When thulium gold antimonide (Tm3Au3Sb4) (space group I-43d, No. 220) is calculated with HSE06, the V/N is 23.5 Å³/atom.
We ran PBEsol with the coupling to phonons on hafnium iridium boride (Hf2Ir6B) (space group Fm-3m, No. 225) and found that its electronic specific heat coefficient γ is 9.03 mJ/(mol K²).
We ran r²SCAN+rVV10 on the (12-30) face of intermetallic Co4Ni3 (space group P63/m, No. 176) and found that its specific surface energy is 2.69 J m-2.
We ran Meep, on r²SCAN on intermetallic CaMg3Bi3 (space group R3c, No. 161) and found that its wire-grid polarizer extinction ratio at 248 nm is 22.5 dB and its wire-grid polarizer transmittance at 248 nm is 49 %.
We ran HSE06 on Ca2AlNbO6 (space group P21/c) and found that its computed bandgap is 5.18 eV.
We ran r2SCAN on zirconium nitride (Zr5N2) (space group C2/c, No. 15) and found that its room-temperature resistivity is 96.8 μΩ cm.
When niobium indium carbide (Nb5InC2) (space group Immm, No. 71) is calculated with r2SCAN, the G is 83 GPa and the E is 220 GPa.
We ran r²SCAN+rVV10 on thulium silver telluride (TmAgTe2) (space group P-3m1, No. 164) and found that its volumetric mass density is 7.99 g/cm^3 and its formation energy ΔE_cp relative to the most competing phases is 5 meV per atom. In the lab, TmAgTe2 (trigonal, CuScS2 type, P3m1) shows a density of 7.93 g/cm³ (X-ray).